Computed values

crystal & space group & theory & total (electronic + ionic) dielectric constant & observed \\
\hline
Sr2YSbO6 & R-3 & r2SCAN & 22.7 & Sr2YSbO6 (tetragonal): static permittivity = 10.9 (at 1 MHz) \\